DFT results

orthorhombic Ca2AgGa6Sn (C222), titanium substitutional on calcium, 1-in-6 replacement; DFT (r2SCAN); density of states within about 0.4 eV of the Fermi level: 0.315 states/eV per atom